Simulation summary

r2SCAN+rVV10 gives the (111) surface of La2SbTe3 [P-4m2] a surface energy of 0.66 J/m². PBEsol gives the (10-11) surface of HfBeGe [P-6m2] a surface energy of 1.89 J/m². r²SCAN gives the (110) surface of Hf2Zr2CuAu [P4/mmm] a surface energy of 1.94 J/m². r²SCAN gives a Ni3Pt7(310) slab [No. 12] a surface energy of 1.83 J/m². r²SCAN predicts that a PdP(21-30) slab [No. 194] has a surface energy of 0.58 J/m². r²SCAN predicts that a hexagonal tungsten bronze-type AlF3(010) slab has a surface energy of 0.89 J/m². r²SCAN predicts that a Pt2PI(001) slab [No. 115] has a surface energy of 0.15 J/m². r2SCAN+rVV10 gives the (103) surface of Zn3Sn2P4Te [F222] a surface energy of 0.84 J/m². r2SCAN+rVV10 predicts that a CaYPS(10-17) slab [No. 160] has a surface energy of 1.05 J/m². r²SCAN gives a Mg8Pd9Sn8(110) slab [No. 216] a surface energy of 1.00 J/m². r²SCAN gives a Mg7SiN6(110) slab [No. 72] a surface energy of 1.60 J/m². r²SCAN gives a FeNi2Pt(010) slab [No. 63] a surface energy of 2.21 J/m². r²SCAN predicts that a Cs4VSe4(112) slab [No. 142] has a surface energy of 0.17 J/m². r2SCAN+rVV10 predicts that the (110) surface of BiCoSe [P213] (no spin) (remark: may be polar) has a surface energy of 1.09 J/m². r²SCAN gives an AlZr3N2(20-21) slab [No. 194] a surface energy of 1.78 J/m². r²SCAN predicts that a V6MnFe3(01-12) slab [No. 166] has a surface energy of 2.74 J/m².